When Ta on Hf's site next to a vacancy of O in HfZrO4 in Pc (polar orthorhombic phase, Hf and Zr in alternate (001) planes, charge -3, on the O site with 2 Zr at 2.04 to 2.16 Å and 1 Hf at 2.13 Å, atom: Ta with 5 O at 2.07 to 2.49 Å and 1 Zr at 2.79 Å, part of the defect) is calculated with r2SCAN ΔSCF (remark: such values missed their lab check, which had only other elements; the frozen core may make Ta's shifts 10 to 20% too large), the core-level Ta 4f binding-energy shift (relative to Ta on Hf's site at charge +1) is -4.59 eV, the initial-state part of the Ta 4f shift (relative to Ta on Hf's site at charge +1) is -3.65 eV and the final-state (screening) part of the Ta 4f shift (relative to Ta on Hf's site at charge +1) is -0.94 eV.
When a Ta atom (bonded to 1 O at 2.07 Å, 5 N at 2.16 to 2.33 Å and 1 Ta at 2.84 Å; bonded to the added O; 1.7 Å into the electrode from the electrode's outer plane) at interstitial O (3.2 Å into the electrode from the electrode's outer plane) in a stack of amorphous HfO2 capacitor with TaN(001) electrodes and 4.8 excess O atoms per nm² is calculated with r2SCAN ΔSCF (remark: atoms' shifts narrowly missed their lab check; one small model of the interface; the stack has a lower, rebuilt form; includes a wider rearrangement of the stack), the core-level Ta 4f binding-energy shift (relative to the same atom without the defect) is -0.72 eV.
We ran HSE06 ΔSCF on r2SCAN geometries on Ta substituting for Hf adjacent to an interstitial H atom (Ta_Hf–H_i) in monoclinic HfO2 (charge 0, atom: Ta with 1 H at 1.73 Å and 7 O at 1.97 to 2.29 Å, part of the defect) (remark: such values missed their lab check, which had only other elements; the frozen core may make Ta's shifts 10 to 20% too large) and found that its core-level Ta 4f binding-energy shift (relative to Ta on Hf's site at charge +1) is -1.27 eV.